Computed values

| crystal | space group | case | functional | result |
|---|---|---|---|---|
| CaLa$_2$O$_4$ | Fd$\bar{3}$m, #227 | - | DFT (r2SCAN) | energy of formation -3.39 eV per atom |
| CoNiSi$_2$ | Pmc2$_1$, #26 | (001) plane strained biaxially by +0.5% | GFN1-xTB (tight binding) | volume 13.0 Å³ per atom |
| YFeIn5 | P4/mmm | - | DFT (r2SCAN) | energy of formation -0.28 eV per atom |
| Fe$_3$Pt$_{12}$Al | P4/mmm, #123 | - | hybrid DFT (HSE06) | net moment 0.42 μB per atom |